Compound & Symmetry & Case & Method & Result \\
\hline
In$_2$PSb & R3m & under 6 GPa & LDA & average DOS within approximately ±0.2 eV of the Fermi level 0.038 states/eV per atom \\
Zr-W-Mo compound ZrWMo$_2$ & Fm$\bar{3}$m & - & rSCAN & average DOS within approximately ±0.2 eV of the Fermi level 0.769 states/eV per atom; average Fermi velocity 6.311 10⁵ m/s \\
TaPt & Cmcm & - & SCAN & average DOS within approximately ±0.2 eV of the Fermi level 0.766 states/eV per atom; average Fermi velocity 3.364 10⁵ m/s \\
barium copper aluminum silicide BaCuAlSi$_2$ & I$\bar{4}$m2 & - & HSE06 & average DOS within approximately ±0.2 eV of the Fermi level 0.152 states/eV per atom \\